First-principles data

r2SCAN predicts that S substituting for P (site 3 of 4) in TaNbP2 (P1) (1 in 12) has an a of 3.332 Å, a cell length b of 6.166 Å, a unit-cell parameter c of 6.652 Å, a mean dopant–neighbour distance over the 6 closest atoms of 2.535 Å and a volume change per atom of -0.303 %.